Calculated properties

B$_{4}$Co$_{4}$Fe$_{3}$Ni (Cm), manganese incorporated on the iron sublattice (next to 4 B, 5 Co, 3 Fe and 3 Ni), 1 in 9 | r2SCAN+rVV10 | substitution energy E$_{sub}$ -0.46 eV
cubic O$_{3}$SrTi, cerium incorporated on the strontium sublattice, 12.5% Ce | GGA-PBEsol (remark: doubtful: the moment doesn't fit the electron count, so bands are partly filled on this k-mesh) | M$_{tot}$ per cell 0.752 μB | maximum local spin moment 0.828 μB
Ga$_{3}$La$_{2}$SnZn$_{4}$ (P-4m2), neutral zinc vacancy (site 3 of 3), 30-atom cell, from the pure elements | GGA-PBEsol (remark: doubtful) | formation enthalpy 0.43 eV
AsGaInSb (P4mm) | HSE06 | average DOS within approximately ±0.2 eV of the Fermi level 0.314 states/eV per atom | mean Fermi velocity ⟨v$_{F}$⟩ 9.159 10⁵ m/s
AgCdCuGeSe$_{4}$ (I-4), zinc incorporated on the silver sublattice, 1 in 4 | SevenNet-0 (machine-learned potential) | substitution energy E$_{sub}$ -0.82 eV
GaGeNaO$_{4}$ (I-4), tin incorporated on the gallium sublattice, 1 in 5 | r²SCAN | substitution energy E$_{sub}$ 2.86 eV
LaZrNi8B2 (P6/mmm) | r²SCAN | lattice constant a 4.925 Å | lattice parameter c 6.954 Å
MnAlB (C2/m), (010) surface, 4.4 Å film | r²SCAN | magnetic moment 0.75 μB/atom
TiSnPt2Se8, Al substituting for Pt (site 1 of 2) in a sheet, 1 in 6 | GGA-PBEsol | electron work function 5.54 eV
Sr2Au3AgGa4 (C222), In substituting for Au (5-fold site), 1 in 9 | r²SCAN | substitution energy E$_{sub}$ 0.73 eV
Ga$_{3}$LaRh(1 0 0) surface (I4mm), 4.3 Å film | HSE06 | average DOS within approximately ±0.2 eV of the Fermi level 0.818 states/eV per atom
TaMo2ReSe8 (Pmm2), neutral vacancy on the Se sublattice (next to 2 Mo and 1 Re), 24-atom cell | r2SCAN+rVV10 | average outward movement of the atoms coordinating the defect site 0.033 Å | maximum displacement of a host atom from its unrelaxed position 0.094 Å
SSc$_{2}$Se$_{5}$Zr$_{2}$ (Pm) | r²SCAN | transverse acoustic velocity v$_{T}$ in polycrystalline form 2.749 km/s | Debye temperature derived from elastic moduli 313.3 K
MoPtNi2 (I4/mmm), neutral Pt vacancy, 32-atom cell, from the pure elements | optB88-vdW (remark: doubtful: it includes the strain energy of another functional's geometry) | formation enthalpy 1.98 eV
ordered Mg$_{0.6}$Hg$_{0.4}$Se(1 0 0) surface (I-4m2), 4.3 Å film | MS1 (remark: doubtful: it includes the strain energy of another functional's geometry) | surface energy per unit area 0.27 J/m^2
PdAu2Cu2Zn2, (001) film, about 12 Å thick (on the ordered crystal's own axes), with Cd for the outermost Au | HSE06 | electron work function 3.92 eV